At the PBEsol on r2SCAN geometries level, vacancy-mediated sodium diffusion in V2AlC (P6_3/mmc, hexagonal) (on Al's site, paired with a vacancy of Al) (remark: the same calculation in r2SCAN missed its lab check; diffusion in real samples may be far faster) shows an activation energy of diffusion with equilibrium vacancies (against bulk Al) of 3.81 eV.

According to RPBE on r2SCAN geometries, Mg migration by the vacancy mechanism in Nb4N3 (I4/mmm) (on Nb's site, paired with a vacancy of Nb, rich limits set by the pure elements or spontaneous vacancies, ignoring other compounds) (remark: the same calculation in r2SCAN missed its lab check; diffusion in real samples may be far faster) has an activation energy of diffusion with equilibrium vacancies (Nb-rich) of 4.65 eV and an activation energy of diffusion with equilibrium vacancies (N-rich) of 3.28 eV.

According to DFT (r2SCAN), vacancy-mediated ruthenium diffusion in RhSi (Pnma, orthorhombic) (on Rh's site, paired with a vacancy of Rh, axes b < a < c, rich limits set by the pure elements or spontaneous vacancies, ignoring other compounds) (remark: this method missed its lab check; diffusion in real samples may be far faster) has an activation energy of diffusion with equilibrium vacancies (Rh-rich) of 5.75 eV and an activation energy of diffusion with equilibrium vacancies (Si-rich) of 4.06 eV.

At the RPBE on r2SCAN geometries level, vacancy-mediated gold diffusion in Ni2Al3 (P-3m1, trigonal) (on Al's site, paired with a vacancy of Al, rich limits set by the pure elements or spontaneous vacancies, ignoring other compounds) (remark: the same calculation in r2SCAN missed its lab check; diffusion in real samples may be far faster) shows an activation energy of diffusion with equilibrium vacancies (Ni-rich) of 2.49 eV and an activation energy of diffusion with equilibrium vacancies (Al-rich) of 3.49 eV.